Simulation summary

| crystal | system | functional | remark | net W growth per cycle (100 °C) [atoms/nm²] | net W growth per cycle (200 °C) [atoms/nm²] |
|---|---|---|---|---|---|
| thermal ALD of W on W(110) from WCl6, then HI, then H2 | doses: 10 Pa for 2 s then 100 Pa for 10 s then 100 Pa for 10 s, with 5 s purges | a mean-field microkinetic model on optB88-vdW//rev-vdW-DF2 (worse than guessing on published processes) | this model missed its lab check; no growth of W; that may be false, as this functional puts deposition too far uphill | 0.00 | 0.00 |